DFT-HSE06 gives an Ag-for-Pd substitution (AgPd) in PdSe2O5 in C2/c (1 in 4) (remark: doubtful) a calculated maximum gap around the Fermi energy of 1.828 eV.
DFT (LDA) predicts that a neutral Mn-site vacancy (VMn) in Mn2Cr3AlSe8 in R-3m (28-atom cell) has a calculated maximum gap around the Fermi energy of 0.229 eV and a calculated gap between the highest occupied and lowest unoccupied levels of 0.000 eV.